Calculated properties

According to DFT-LDA, a freestanding sheet of monoclinic TiSnSSe3 [Pm, monoclinic] (1 monolayer) (remark: doubtful) has an electron work function of 6.01 eV.
According to r2SCAN meta-GGA, a neutral Sb vacancy in CsRbAgSb [P21/m] (32-atom cell, from the pure elements) has a formation energy E_f of 3.21 eV.
According to HSE06 hybrid DFT, orthorhombic Ag2AsS3 [Imm2, orthorhombic] (remark: doubtful) has a density of states N(E) averaged over approximately E_F ± 0.2 eV of 0.097 states/eV per atom.
At the HISS level, a (0001) film of MnPt2Ni9 (about 12 Å thick ({111} on the underlying cubic axes)) shows a calculated E_g of 0.00 eV.
According to r²SCAN+rVV10, a (100)-oriented surface of orthorhombic LaNi2SbN [Cmcm, orthorhombic] (film thickness 3.8 Å) has a specific surface energy of 1.29 J/m2.
According to DFT (PBEsol), the (0001) surface of SnNi2Se3 [P-3m1] (15.2 Å film) has a calculated E_g of 0.00 eV.
According to DFT (PBEsol), a (100)-oriented surface of tetragonal BaAuAl2Ge [I4mm, tetragonal] (film thickness 13.3 Å) has a specific surface energy of 0.92 J/m2.
At the HISS+SOC level, the (010) surface of InGa4P4As [Cm] (3.9 Å film) shows an ionization energy of 6.20 eV.